First-principles data

Calculations on trigonal Sn2Na2Rb2Sb2BrCl (P-3m1) with AMSET without the carriers' screening of phonons (r2SCAN's bands fitted to HSE06's, with spin-orbit coupling) yield a mobility of electrons at 600 K by AMSET of 30 cm²/(V s), a peak power factor with electrons at 600 K by AMSET of 26.4 μW/(cm K²), a Seebeck coefficient with 10¹⁹ electrons per cm³ at 600 K by AMSET of -438 μV/K, a peak figure of merit with electrons at 600 K for an assumed lattice of 0.94, a mobility of electrons at 600 K by AMSET along the second-best axis of 43 cm²/(V s) and a rate at which polar phonons scatter electrons in the pure crystal at 600 K of 137.9 per ps.
With r2SCAN, we obtain for hexagonal dinickel germanide (30-32) (P-62m) (spin polarisation off) a surface energy of 1.6 J/m2.
Calculations on rhombohedral NiMg4O5 (R-3m) (temperature: 300) with Boltzmann equation in r2SCAN+U yield a mean width of the phonons, as a share of their frequency, at 300 K by the Boltzmann equation in r2SCAN+U of 0.90 % and a share of the lattice thermal conductivity that is tunnelling between modes at 300 K by the Boltzmann equation in r2SCAN+U of 3.00 %.
With r2SCAN, we obtain for BiBO3 (Cc) a calculated least direct gap of 4.10 eV.
Calculations on tetragonal BeMgS2 (I-42d) (temperature: 300) with Boltzmann equation in r2SCAN+rVV10 yield a mean lattice thermal conductivity at 300 K by the Boltzmann equation in r2SCAN of 24.11 W/(m K), a lattice thermal conductivity in r2SCAN with dispersion forces at 300 K in the worst direction of 21.3 W/(m K), a ratio of the best direction's lattice thermal conductivity to the worst's at 300 K by the Boltzmann equation in r2SCAN of 1.20, a mean width of the phonons, as a share of their frequency, at 300 K by the Boltzmann equation in r2SCAN of 0.58 % and a share of the lattice thermal conductivity that is tunnelling between modes at 300 K by the Boltzmann equation in r2SCAN of 1.02 %.
Calculations on rhombohedral NbTaO3F3 (R3m) with PBEsol yield a volume of 16 Å³/atom.
Calculations on Sr2RuC18H18Cl6 (P-3) with r2SCAN+rVV10 yield a volume of 11 Å³/atom.
Calculations on tetragonal SnFeSb (P4/mbm) with r2SCAN yield a formation energy of 0.2 eV/atom.
With r2SCAN+rVV10, we obtain for monoclinic RbCs2AsTe3 (210) (C2/c) a surface energy of 0.2 J/m2.
Calculations on the (11-1) surface of Cs4Hg3ZnIn2Ga2Te12 (C2/c) with r2SCAN (remark: may be polar) yield a surface energy of 0.3 J/m2.
Calculations on OsP2 (Cmce) with rev-vdW-DF2 yield a net magnetic moment of 0.0 μB/atom.
Calculations on KAuS (C2/m) with r2SCAN+rVV10 yield a bulk modulus of 20 GPa.